According to r2SCAN+rVV10, an unsupported 6-cation-layer HfO<sub>2</sub> (001) slab cleaved from the tetragonal P42/nmc phase (indexed on a 3.6 × 3.6 × 5.2 Å cell, at +1.5% biaxial strain, bare) (remark: not checked against measurements; it may have no barrier to the lower form; only metastable) has a magnitude of the lateral cation–anion polar displacement at the film's mid-thickness of 0.082 angstrom and an absolute out-of-plane polar displacement of the cations with respect to the anions at mid-film of 0.000 angstrom.